Computed values

Q: What does DFT (PBEsol) give for Y4As3Sb [Cmmm, #65]?
A: The volume is 25 Å3/atom.

Q: What does r2SCAN meta-GGA give for a (100)-oriented surface of HfCoGe (hafnium cobalt germanide) [Pnma, #62] (12.8 Å thick film)?
A: The surface energy γ is 2.3 J/m².

Task: estimate the DFT (PBEsol) result for the (110) surface of Cs2KCrBr6 [Fm-3m] (7.9 Å film).
Answer: surface energy γ 0.1 J/m²

Q: What does DFT (PBEsol) give for a (010)-oriented surface of Sr-Zn-Al compound Sr2ZnAl3 [Cm, #8] (4.7 Å thick film)?
A: The theoretical bandgap is 0.0 eV.